DFT results

## TaSn2 (space group I4/mcm), (101) surface, 10.8 Å film
PET-OMat-S (machine-learned potential) results
γ_surf: 1.00 J/m2

## Ba3FeC4 (space group P-1)
DFT-PBEsol results
lattice parameter a: 3.959 angstrom
unit-cell edge length b: 4.794 angstrom
c: 8.754 angstrom
ρ: 5.356 g/cm³
average distance from each atom to its closest neighbor: 1.960 angstrom
average bond length from Fe to its 2 closest atoms: 1.847 angstrom

## Sc3AuAl2 (110) (space group P4/mmm), 9.6 Å film
HLE17 results
WF: 4.04 eV

## PdAu2In (space group I-4m2)
PET-OMAD-S (machine-learned potential) results
G_H: 27.87 GPa
modulus of elasticity (Hill average): 78.64 GPa
C11: 169.8 GPa
C12: 135.9 GPa
C13: 134.1 GPa
C33: 171.4 GPa

## BaGeAs (11-20) (space group P-6m2), 18.3 Å film
DFT-r2SCAN results
γ_surf: 0.12 J/m2

## RhPd5 (110) (space group P4/mmm), 7.7 Å film
vdW-DF-cx results
WF: 5.30 eV

## Dion–Jacobson layered perovskite CsBiNb2O7, point defect F_{O} (site 4 of 4), 1 in 28
DFT-r2SCAN results
remark: doubtful: the moment doesn't fit the electron count, so bands are partly filled on this k-mesh
net spin magnetization integrated over the cell: 0.556 μB
max. atomic spin moment m_s: 0.058 μB

## Mn5FeCo4 (space group P4/mmm)
PBEsol+SOC results
magnetization M: 1.92 μB per atom

## Zr2TiC (space group P-6m2), P substituting for C, 1 in 8
DFT-HSE06 results
remark: doubtful: the average over energy may be far from the value at the Fermi level itself, and can even change the other way
density of electronic states g(E) within roughly 0.4 eV on either side of the Fermi level: 0.560 states/eV per atom

## Nb2CrMn (space group P4/mmm), neutral point defect V_{Mn}, 32-atom cell, from the pure elements
DFT-r2SCAN results
formation energy: 1.97 eV

## Sc8MnFeCu6 (space group Fmmm)
DFT-r2SCAN results
magnetization M: 0.29 μB per atom

## Ta2W2MoRu5 (space group P2/m), point defect Co_{Ru} (next to 2 Mo, 5 Ru, 2 Ta and 4 W), 1 in 15
DFT-HSE06 results
density of electronic states g(E) within roughly 0.4 eV on either side of the Fermi level: 0.353 states/eV per atom

## ThIrBi (110) (space group F-43m), 9.6 Å film
DFT-r2SCAN results
average distance from each atom to its closest neighbor: 2.785 angstrom
film thickness (nucleus to nucleus): 7.644 angstrom
shortest interatomic contact: 2.649 angstrom

## Zr2N2O (space group I4/mmm), (100) surface, 10.0 Å film
r2SCAN+D3(BJ)-ATM results
γ_surf: 1.24 J/m2

## Pt3S2Se2Te2 (space group P3m1), point defect P_{S} (site 2 of 2), 1 in 8
HSE06+D3(BJ) results
density of electronic states g(E) within roughly 0.4 eV on either side of the Fermi level: 0.146 states/eV per atom

## Sc3NiC4 (space group Immm)
r2SCAN+rVV10 results
calculated electronic band gap: 0.00 eV
experiment: band gap = 0 eV (a metal, no gap)

## Li2BaMg2Si2 (space group R-3m), point defect Ga_{Li}, 1 in 14
BLYP results
density of electronic states g(E) within roughly 0.4 eV on either side of the Fermi level: 0.149 states/eV per atom

## Rh4CoGa5 (space group P4/mmm)
DFT-r2SCAN results
remark: doubtful
E_form: -0.62 eV atom⁻¹

## BaMnP (100) (space group P4/nmm), 3.8 Å film
PBEsol+SOC results
γ_surf: 1.07 J/m2

## Mg2TiIr5B2 (space group P4/mbm), point defect C_{B}, 1 in 8
DFT-PBEsol results
remark: doubtful
ΔE_sub: 2.23 eV

## Sr3BSbO3 (space group P63/mmc), P substituting for Sb, 1 in 6
PET-OMat-S (machine-learned potential) results
ΔE_sub: 0.18 eV

## GeSiC2 (100) (space group Ama2), 7.9 Å film
DFT-HSE06 results
remark: doubtful: it includes the strain energy of another functional's geometry
γ_surf: 0.12 J/m2

## Ag2S3 (100) (space group Fdd2), 12.0 Å film
DFT-HSE06 results
ionisation energy: 6.06 eV

## Zr3MoRh2 (space group P4/mmm), neutral point defect V_{Rh}, 24-atom cell
DFT-r2SCAN results
density of electronic states g(E) within roughly 0.4 eV on either side of the Fermi level: 0.746 states/eV per atom

## Mg2ZnSi (space group Amm2)
HISS results
density of electronic states g(E) within roughly 0.2 eV on either side of the Fermi level: 0.216 states/eV per atom
mean Fermi speed: 10.56 10⁵ m/s

## Sr4Au3Bi (space group I4/mmm)
DFT-HSE06 results
density of electronic states g(E) within roughly 0.4 eV on either side of the Fermi level: 0.430 states/eV per atom

## CoPd2Ni9 (space group P4/mmm), neutral point defect Pd_{Ni} (site 2 of 4), 48-atom cell
BEEF-vdW results
density of electronic states g(E) within roughly 0.4 eV on either side of the Fermi level: 1.394 states/eV per atom
near-E_F spin polarization: -68.50 %
net spin magnetization integrated over the cell: 32.29 μB
max. atomic spin moment m_s: 1.818 μB

## Ga3BN2As2 (space group Cm), neutral point defect V_{Ga} (site 3 of 3), 32-atom cell
DFT-r2SCAN results
density of electronic states g(E) within roughly 0.4 eV on either side of the Fermi level: 0.113 states/eV per atom

## TiSiO4 (space group F-43m), Al substituting for Si, 1 in 4
WC results
remark: doubtful
net spin magnetization integrated over the cell: 0.001 μB
max. atomic spin moment m_s: 0.000 μB

## Sn3Si4C3 (space group Cm), neutral point defect C_{Si} (next to 4 Si), 30-atom cell
HISS results
density of electronic states g(E) within roughly 0.4 eV on either side of the Fermi level: 0.160 states/eV per atom

## IrCoSi (space group P4/nmm), point defect Ru_{Ir}, 1 in 8
PBEsol+DMFT results
largest screened d-shell local moment in the paramagnetic phase: 0.331 μB
max. d-shell μ_inst: 1.497 μB

## Hf2CN4 (space group P-3m1), Bi substituting for Hf, 1 in 8
LAK results
net spin magnetization integrated over the cell: 1 μB
max. atomic spin moment m_s: 0.133 μB